Pt4S3Se5 (P3m1), P3m1 configuration, 12% heteroatomic pairs / PET-OMat-S (machine-learned potential) (remark: doubtful: it includes the strain energy of another functional's geometry) / formation enthalpy -0.37 eV atom⁻¹
GaInAsN (R3m) / PET-MAD-S 1.6 (machine-learned potential) / formation enthalpy 0.10 eV atom⁻¹
SiC (silicon carbide) (P6_3/mmc) / PBE+D3(BJ) / formation enthalpy 0.30 eV atom⁻¹ [measured: SiC (β, cubic, F-43m): formation enthalpy -65.3 kJ/mol (298 K)]
NbAs (niobium arsenide) (I4_1md) / DFT-LDA / formation enthalpy -0.77 eV atom⁻¹
In2GaAlO6 (Cm) / GGA-PBEsol / formation enthalpy -1.97 eV atom⁻¹
In4AsSb3 (P3m1) / SCAN (remark: doubtful: it includes the strain energy of another functional's geometry) / formation enthalpy -0.19 eV atom⁻¹
TaMoSe4 (P-3m1) / DFT-LDA (remark: doubtful: it includes the strain energy of another functional's geometry) / formation enthalpy -0.76 eV atom⁻¹
Sn2FeH6 (Fm-3m) / GGA-PBE / formation enthalpy 0.27 eV atom⁻¹
Mn2FeCo (Pmm2) / MACE-MPA-0 (machine-learned potential) / formation enthalpy 0.01 eV atom⁻¹
TaHf5C4Si2 (P-3m1) / GGA-PBE (remark: doubtful: it includes the strain energy of another functional's geometry) / formation enthalpy -0.85 eV atom⁻¹
Ru2Ir2Cu3Al7 (P4mm) / PET-OMat-S (machine-learned potential) / formation enthalpy -0.58 eV atom⁻¹
W2HfCN2 (I4/mmm) / LAK (remark: doubtful: it includes the strain energy of another functional's geometry) / formation enthalpy -0.25 eV atom⁻¹
GaPb (R-3m) / r²SCAN (remark: doubtful: it includes the strain energy of another functional's geometry) / formation enthalpy 0.19 eV atom⁻¹
RbCdSb (P4/nmm) / vdW-DF-cx / formation enthalpy -0.46 eV atom⁻¹
MgSrO4 (I422) / r²SCAN / formation enthalpy -1.61 eV atom⁻¹
Ti3PtSi4 (Pm) / MACE-MPA-0 (machine-learned potential) / formation enthalpy -0.61 eV atom⁻¹
SnP2 (P2_1/m) / DFT-LDA / formation enthalpy 0.09 eV atom⁻¹
TaTiCN (P3m1) / optB86b-vdW (remark: doubtful: it includes the strain energy of another functional's geometry) / formation enthalpy -0.95 eV atom⁻¹
Ru2MoNi (P2/m) / LAK (remark: doubtful: it includes the strain energy of another functional's geometry) / formation enthalpy 0.26 eV atom⁻¹
perovskite cadmium metastannate / PBE+D3 (remark: doubtful: it includes the strain energy of another functional's geometry) / formation enthalpy -1.39 eV atom⁻¹
Ga3B3N5Sb (P3m1) / rev-vdW-DF2 / formation enthalpy 0.34 eV atom⁻¹
Cd2CaN2 (I4/mmm) / GGA-PBE (remark: doubtful: it includes the strain energy of another functional's geometry) / formation enthalpy 0.21 eV atom⁻¹
Ni3In4 (I4/mmm) / GGA-PBEsol / formation enthalpy 0.03 eV atom⁻¹
zinc-blende SiGe (F-43m) / r²SCAN / formation enthalpy 0.02 eV atom⁻¹